Computed values

Crystal & Case & Functional & Result \\
\hline
solid C16H41N3Si3 (SMILES CC(C)N=C(N(C(C)C)[Si](C)(C)C)N([Si](C)(C)C)[Si](C)(C)C) & molecular crystal, space group P$\bar{1}$, Z = 2 in the primitive cell & rev-vdW-DF2 & mean r(Si–N) 1.782 Å; mean r(Si–C) 1.883 Å; closest intermolecular H···H contact 2.20 Å; closest intermolecular C···H contact 2.90 Å; closest intermolecular C···C contact 3.69 Å \\
solid C8H28N8Si (SMILES CN(C)N[Si](NN(C)C)(NN(C)C)NN(C)C) & molecular crystal, space group P2/c, Z = 4 in the primitive cell & rev-vdW-DF2 & mean r(Si–N) 1.734 Å; closest intermolecular N···H contact 2.35 Å; closest intermolecular C···C contact 3.18 Å; closest intermolecular H···H contact 2.21 Å \\